Computed values

InGaZnO4 in a low-density amorphous state at 5.53 g/cm³, O atom (bonded to 1 Ga and 2 Zn; to 1 Ga and 3 Zn without the defect; 3.59 Å from the defect) at interstitial H (charge -1; as H on metal; nearest metals Zn at 1.6 Å, Zn at 1.7 Å, In at 2.3 Å, Ga at 3.3 Å and Zn at 3.5 Å) / r2SCAN (remark: such values missed their lab check; a learned potential made the glass; usually not the lowest form at this charge) / C_Q(¹⁷O) 3.71 MHz / EFG asymmetry parameter η 0.75